crystal, case, method, remark, result
clean Ru(0001) surface, "tetrakis(dimethylamido)hafnium adsorbed on a full inhibitor layer of CF3COOH (bound by CF3COOH → C2O2F3* + ½ H2; 6.3 per nm²), less one molecule per cell,, 10 Pa gas pressure, 1.57 nm² cell", transition-state theory on r2SCAN+rVV10, "not checked against measurements; the adsorbed precursor is ionized, so this holds only at about one per cell; with estimated vibrations", "log10 of the equilibrium fractional coverage by the intact molecule, ignoring reactions (250 °C) -7.6"
monoclinic arsenic telluride, interstitial lithium, DFT-HSE06, a lower state may be missing; this method missed its lab check, highest stable charge 1 e; lowest stable charge 0.00 e
pristine (0001) facet of β-phase Si3N4, "reacted ZnEt2 (split into C2H5Zn (on N and Si) and C2H5 (on Si)), coverage = 0.67/nm2", r2SCAN on r2SCAN+rVV10 geometries, "the surface is metastable, as it has a lower form; other products may be lower", shift of the vacuum level by the adsorbate (relative to the adsorbate-free surface) -0.67 eV
Si(100)-2×1 fully covered by H–Si–Si–OH dimers with the same orientation along the row, "(dimethylamino)trimethylsilane adsorbed, 10 Pa gas pressure, 1.18 nm² cell", transition-state theory on ωB97M-V//r2SCAN+rVV10, not checked against measurements, "log10 of the equilibrium fractional coverage by the intact molecule, ignoring reactions (250 °C) -6.9"
aqueous cleavage of the Ge-O bond of Ge(OH)3-OSiH3 (a cluster model of SiGe's oxide) by two HF, "microsolvated by 3 additional H2O, c(preassociated etchant) = 1 mol/L, competing associative path, not the lowest path found", r2SCAN-D4/SMD//B3LYP-D4, this method missed its lab check, Gibbs energy barrier at 25 °C (largest rise from the reactants or any minimum reached first) 33.7 kJ/mol
"SiOCN (amorphous, 11 at% H, model formula Si40O40N18C10H14)", "reaction Si-C + NH3 → Si-NH2 + H-C of one molecule with one Si-C bond, at one 1.89 Å bond picked for a low transition state, with the attacked Si bonded to 2 O, 1 N and 1 C, and the leaving C to 2 H and 2 Si at angles of 101°, 111° and 118° to the bond", r2SCAN on r2SCAN+rVV10 geometries, not checked against measurements; the glass is a bond-switching model, energy of the molecule beside the bond before it reacts (relative to the free gas and the empty glass) 0.07 eV
"model native oxide of W: a-WO3, 4.1 OH nm⁻²", "reaction C2H5O* → C2H4O + H* at a full inhibitor layer of ethanol (bound by EtOH + OH* → C2H5O* + H2O; 3.4 per nm²), 1.46 nm² surface unit cell", HSE06-D3(BJ)//r2SCAN+rVV10, "r2SCAN+rVV10 missed its lab check on layers' densities and losses; its electronic state is in doubt; may be too low, as electrons probably enter the slab's coarsely sampled conduction band; one patch of a glass that a learned potential made", activation barrier 2.38 eV; reaction energy (to the adsorbed products) 2.15 eV; reaction energy (to the separated products) 2.91 eV; desorption energy of the gaseous product 0.77 eV
dissociation of adsorbed WO(OH)Cl2 into adsorbed WO2Cl2 and H on W(110), -, harmonic transition-state theory on rev-vdW-DF2, this method missed its lab check on barriers, log10 of the forward rate constant in s⁻¹ (200 °C) 8.0; log10 of the forward rate constant in s⁻¹ (300 °C) 8.7; log10 of the forward rate constant in s⁻¹ (400 °C) 9.3